Simulation summary

DFT-LDA run on Mg2Cd2S3Se [Cmmm], neutral O interstitial, under -1% of biaxial strain in the (010) plane ({001} on the underlying tetragonal axes), 32-atom cell, from the pure elements (remark: doubtful: it includes the strain energy of another functional's geometry) finished: formation energy = -1.74 eV
MACE-MPA-0 (machine-learned potential) run on alpha-SnO, neutral vacancy on the tin sublattice, under -0.75% of biaxial strain in the (001) plane, 32-atom cell, O-rich (remark: doubtful: it includes the strain energy of another functional's geometry) finished: formation energy = -1.22 eV
r2SCAN meta-GGA run on dolomite CaMgC2O6, neutral vacancy on the carbon sublattice, 40-atom cell, from the pure elements (remark: doubtful: it includes the strain energy of another functional's geometry) finished: formation energy = 10.37 eV
r2SCAN meta-GGA run on BaTiO3 [Amm2], neutral H interstitial, 30-atom cell, from the pure elements (remark: doubtful: it includes the strain energy of another functional's geometry) finished: formation energy = 1.28 eV
DFT (PBE) run on In2Te3 [Immm], neutral vacancy on the tellurium sublattice (site 4 of 4), 30-atom cell, In-rich finished: formation energy = -0.75 eV
DFT-LDA run on Cd5Sn [R32], neutral Cd vacancy (next to 9 Cd and 3 Sn), 24-atom cell, Sn-rich (remark: doubtful: it includes the strain energy of another functional's geometry) finished: formation energy = 0.26 eV
PET-OMAD-S (machine-learned potential) run on MoN [P6_3/mmc], neutral vacancy on the nitrogen sublattice, 32-atom cell, N-rich finished: formation energy = 1.64 eV
PET-MAD-S 1.6 (machine-learned potential) run on Zr3TaC4 [R-3m], neutral Zr vacancy (site 2 of 2), 32-atom cell, from the pure elements finished: formation energy = 8.97 eV
DFT (PBE) run on tetragonal PbTiO3 [P4mm], neutral vacancy on the lead sublattice, under +0.5% of biaxial strain in the (001) plane, 30-atom cell, from the pure elements finished: formation energy = 4.37 eV
rev-vdW-DF2 run on Al5InGa2P6As2 [P1], neutral Cu interstitial, 32-atom cell, from the pure elements (remark: doubtful: it includes the strain energy of another functional's geometry) finished: formation energy = 1.81 eV
r2SCAN meta-GGA run on P-Ti3AlC, neutral vacancy on the carbon sublattice, 40-atom cell, from the pure elements finished: formation energy = 2.48 eV
r2SCAN meta-GGA run on Te5Se7 [P1], neutral vacancy on the tellurium sublattice (site 2 of 5), 36-atom cell, Se-rich (remark: doubtful: it includes the strain energy of another functional's geometry) finished: formation energy = 0.57 eV
MS2 run on MgCdSe2 [I-42d], neutral Mg-on-Cd antisite, 32-atom cell, from the pure elements (remark: doubtful: it includes the strain energy of another functional's geometry) finished: formation energy = -1.58 eV
DFT (PBE) run on ordered Ge0.6Si0.4 [R-3m], neutral silicon self-interstitial, 30-atom cell, Ge-rich (remark: doubtful: it includes the strain energy of another functional's geometry) finished: formation energy = 3.64 eV
r2SCAN meta-GGA run on LiNaAg2O2 [C2/c], neutral vacancy on the lithium sublattice, 24-atom cell, from the pure elements (remark: doubtful: it includes the strain energy of another functional's geometry) finished: formation energy = 3.89 eV
PBE+D3(BJ) run on ordered Sb2Se1.5Te1.5 [P-1], neutral vacancy on the selenium sublattice (3-fold site), 30-atom cell, from the pure elements finished: formation energy = 1.65 eV
DFT (PBEsol) run on SnSi2CGe2 [P3m1], neutral silicon-on-germanium antisite (next to 4 Si), 24-atom cell, from the pure elements finished: formation energy = -0.08 eV
r²SCAN+rVV10 run on Si3C [P3m1], neutral vacancy on the silicon sublattice (site 8 of 9), 36-atom cell, C-rich (remark: doubtful: it includes the strain energy of another functional's geometry) finished: formation energy = 0.21 eV
PET-OMat-S (machine-learned potential) run on SnZrGe2Si2N8 [Pm], neutral zirconium-on-silicon antisite (site 2 of 2), 28-atom cell, from the pure elements finished: formation energy = 0.13 eV
DFT (PBEsol) run on AuCu3 [P-6m2], neutral gold-on-copper antisite (next to 12 Cu), 36-atom cell, Au-rich finished: formation energy = -0.21 eV
SevenNet-l3i5+D3(BJ) (machine-learned potential) run on GaAlS3 [C2/m], neutral Ga-on-Al antisite, 30-atom cell, from the pure elements finished: formation energy = 1.34 eV
MACE-MPA-0+D3(BJ) (machine-learned potential) run on W3MoS5Se3 [P3m1], neutral selenium-on-tungsten antisite (site 2 of 3), 36-atom cell, from the pure elements finished: formation energy = 4.35 eV
DFT (PBEsol) run on TiPdGe [P31m], neutral Ti vacancy, 27-atom cell, from the pure elements finished: formation energy = 2.52 eV
r2SCAN meta-GGA run on TiP-type HfP, neutral vacancy on the hafnium sublattice, 32-atom cell, Hf-rich finished: formation energy = 3.20 eV